Calculated properties

## BeCu2GeS4 (I-4)
TASK results
calculated electronic band gap: 1.67 eV

## C$_6$H$_{14}$N$_4$O$_6$ (P2$_1$/c), +3% (100) biaxial strain
HSE06+D3 results
calculated electronic band gap: 4.72 eV